Calculated properties

Q: What does HSE06-D3(BJ)//r²SCAN+rVV10 give for the reaction N-Zr(NMe2)3* + NH3 + NH3 → N-Zr(NH2)(NMe2)2* + HNMe2 + NH3 (co-reactant's ligand exchange; following N-H* + Zr(NMe2)4 → N-Zr(NMe2)3* + HNMe2; the grafted Zr is bonded to one NH and one NH2 of the surface) on β-Si3N4(0001) (NH2: 6.0/nm², NH: 6.0/nm²) (1.50 nm² surface cell) (remark: not checked against measurements; includes a rearrangement of the surface)?
A: The co-adsorption energy, both molecules, before reaction (negative = bound) is -0.96 eV.

Task: estimate the rev-vdW-DF2//r²SCAN+rVV10 result for the etch step (*NH)(*O)SiF2 + HF(g) + HF(g) → (*NH)SiF3 + *OH + HF(g) (HF breaking the Si-O back bond, with a second HF as the proton's relay; once the site has reacted with 1 HF) on a-Si2N2O (1.7 NH2 nm⁻², 3.4 OH nm⁻², 3.4 NH nm⁻²) (at the Si initially bonded to F at 1.58 and 1.60 Å, O at 1.62 Å and N at 1.68 Å, breaking its 1.62 Å bond, 1.18 nm² cell) (remark: not checked against measurements; a proton is already shared or passed in the adsorbed state; one patch of a glass that a learned potential made; one site of one small amorphous model; the surface is metastable, as it has a lower form).
Answer: energy of co-adsorption of both molecules prior to reaction (exothermic negative) -1.67 eV

Q: What does HSE06-D3(BJ)//r²SCAN+rVV10 with a ωB97M-V cluster correction give for the etch step (*O)2SiF2 + HCl(g) + NH3(g) → (*O)SiClF2 + *OH + NH3(g) (HCl breaking the Si-O back bond, with NH3 as the proton's relay; once the site has reacted with 1 HF) on amorphous SiO2 with 4.1 OH per nm² (at the Si that starts bonded to F at 1.57, F at 1.58, O at 1.60 and O at 1.61 Å, whose 1.61 Å bond breaks, 1.45 nm² cell) (remark: not checked against measurements; a proton is already shared or passed in the adsorbed state; one patch of a glass that a learned potential made; one site of one small amorphous model; the surface is metastable, as it has a lower form)?
A: The energy of co-adsorption of both molecules prior to reaction (exothermic negative) is -1.96 eV.